Within RPBE at r2SCAN's lattice, a defect pair of As-site C and interstitial H (C_As–H_i) in zinc-blende aluminium arsenide (orthorhombic C_2v center, charge q = -2) is found to have a mean bond length d_H–Al from the defect H to its 2 nearest Al atoms (64-atom host supercell, 1×1×1 k-mesh) of 1.817 angstrom and a mean bond length d_C–Al from the defect C to its 4 nearest Al atoms (64-atom host supercell, 1×1×1 k-mesh) of 2.004 angstrom.